We ran r²SCAN on Sr$_2$AlIrO$_6$ (Fm$\bar{3}$m) and found that its width of the clear window above the lowest plasmon is 0.75 eV, its chroma C* is 12, its lightness L* is 41, its redness a* is -7, its yellowness b* is -9 and its least plasma energy over polarisations is 0.47 eV. We ran r²SCAN on AlHf$_7$N$_8$ (P3m1) and found that its width of the clear window above the lowest plasmon is 0.00 eV, its width of the hyperbolic range of photon energy is 0.34 eV, its chroma C* is 16, its lightness L* is 94, its redness a* is -2 and its yellowness b* is 16. We ran r²SCAN on rock-salt ZrN (Fm-3m) and found that its width of the clear window above the lowest plasmon is 0.32 eV, its width of the hyperbolic range of photon energy is 0.00 eV, its chroma C* is 9, its lightness L* is 97, its redness a* is -2 and its yellowness b* is 9. When RbB$_4$N$_4$ (P$\bar{3}$m1) is calculated with r²SCAN+rVV10, the width of the clear window above the lowest plasmon is 3.53 eV, the width of the hyperbolic range of photon energy is 0.53 eV, the chroma C* is 67, the lightness L* is 57, the redness a* is -9 and the yellowness b* is 66. When Li$_2$Ca$_3$Sc$_4$O$_8$ (P$\bar{3}$m1) is calculated with r²SCAN, the width of the clear window above the lowest plasmon is 2.84 eV, the width of the hyperbolic range of photon energy is 0.90 eV, the chroma C* is 20, the lightness L* is 87, the redness a* is -13 and the yellowness b* is 16. When Ca$_8$Pd (Fm$\bar{3}$m) is calculated with r²SCAN, the width of the clear window above the lowest plasmon is 0.00 eV, the width of the hyperbolic range of photon energy is 0.00 eV, the chroma C* is 12, the lightness L* is 90, the redness a* is -3 and the yellowness b* is 11. When Hf$_4$CN$_3$ (Cmmm) is calculated with r²SCAN, the width of the clear window above the lowest plasmon is 0.00 eV, the width of the hyperbolic range of photon energy is 0.00 eV, the chroma C* is 35, the lightness L* is 92, the redness a* is -7 and the yellowness b* is 34. When K12WO6 (P-3) is calculated with r²SCAN, the width of the clear window above the lowest plasmon is 2.06 eV, the width of the hyperbolic range of photon energy is 0.18 eV, the chroma C* is 99, the lightness L* is 75, the redness a* is 20 and the yellowness b* is 97. We ran r²SCAN+rVV10 on La$_8$Mg$_2$P$_3$S$_6$ (R$\bar{3}$m) and found that its width of the clear window above the lowest plasmon is 0.00 eV, its width of the hyperbolic range of photon energy is 0.00 eV, its chroma C* is 16, its lightness L* is 43, its redness a* is 7 and its yellowness b* is -14. We ran r²SCAN on CaInO$_2$ (R$\bar{3}$m) and found that its width of the clear window above the lowest plasmon is 2.75 eV, its width of the hyperbolic range of photon energy is 1.10 eV, its chroma C* is 8, its lightness L* is 41, its redness a* is -2 and its yellowness b* is -7. We ran r²SCAN+rVV10 on Ba$_3$LaZr$_2$Ti$_2$N$_8$ (Cm) and found that its width of the clear window above the lowest plasmon is 0.01 eV, its width of the hyperbolic range of photon energy is 0.13 eV, its chroma C* is 7, its lightness L* is 56, its redness a* is -5 and its yellowness b* is -6. When CaY$_3$Te$_4$ (Pm$\bar{3}$m) is calculated with r²SCAN, the width of the clear window above the lowest plasmon is 0.00 eV, the width of the hyperbolic range of photon energy is 0.00 eV, the chroma C* is 40, the lightness L* is 38, the redness a* is 37 and the yellowness b* is -15.